Computed values

## fluorinated monoclinic HfO2(-111), with 18.3 F per nm², surface Hf atom (bonded to 5 F and O, and to N of the adsorbate; 0.7 Å below the adsorbate-free surface's top heavy atom) beside intact adsorbed ZrCp(NMe2)3, coverage 0.76 per nm²
PBEsol ΔSCF on r2SCAN+rVV10 geometries results
remark: its lab check passed, but had no case like this; the surface is metastable, as it has a lower form; partly dissociated, with a bond stretched by over 18%; its calibration, in a metal, may not carry over; a bond of the surface opens; less sure, as electrons probably drifted into a level that the hole pulls down; less sure for a transition metal in a compound
E_B(Hf 4f7/2) (adsorbate-free surface E_vac = 0, calibrated to one experimental line): 24.77 eV